PBEsol gives Ru2O3 (ruthenium(III) oxide) (Immm) a formation energy of -0.58 eV/atom.
PBEsol gives MgZn4O5 (I4/mmm) (+0.75% biaxial strain in the (100) plane) an energy relative to the unstrained cell of 0.968 meV/atom and a mean in-plane stress, positive in tension of 2.353 GPa.
PBEsol gives Cs5RbAu2Br4 (C2) a volume of 45.1 Å³/atom.
r2SCAN+rVV10+SOC predicts that Mg2Zn3S4Te (R3m) (biaxial ε∥ = -1.5%, (0001) plane) has a volume of 21.9 Å³/atom.
r2SCAN predicts that chalcopyrite cadmium germanium arsenide has a volume of 25.3 Å³/atom.
vdW-DF2 gives LiAuH2 (R-3m) (-3% [11-20] uniaxial strain, lateral dimensions fixed) a lowest optical phonon at the zone centre (negative if imaginary) of 155.6 cm⁻¹.
PBEsol gives BaSrCd2Zn2 (P-3m1) a resistivity times mean free path, ρλ (along c) of 18.27 10⁻¹⁶ Ω m², a Poisson's ratio (Hill average) of 0.356, a longitudinal speed of sound in a polycrystal of 2.868 km/s, a transverse speed of sound in a polycrystal of 1.357 km/s and an elastic Debye temperature of 149.9 K.
r2SCAN predicts that ZrAlC2 (P4/mmm) has a volume of 11.7 Å³/atom.
DD-RSH-CAM gives Rb2NaP (P6_3/mmc) (biaxial ε∥ = -1.5%, (0001) plane) a calculated smallest direct gap of 1.167 eV.
r2SCAN gives ScZr3 (P-6m2) (at the lattice parameters of YZr3) a resistivity times mean free path, ρλ (in the basal plane) of 17.50 10⁻¹⁶ Ω m² and a resistivity times mean free path, ρλ (along c) of 30.83 10⁻¹⁶ Ω m².
r2SCAN gives Pd2In3 (P-3m1) (biaxial ε∥ = -0.8%, (0001) plane) a lowest optical phonon at the zone centre (negative if imaginary) of 92.44 cm⁻¹.
HSE06 gives trigonal BaSi2 (P-3m1) (+1.8% shear strain between [0001] and [1-100]) a density of states within about 0.2 eV of the Fermi level of 0.203 states/eV per atom, a mean Fermi velocity of 6.230 10⁵ m/s, an energy relative to the unstrained cell of 1.345 meV/atom and a shear stress of 0.936 GPa.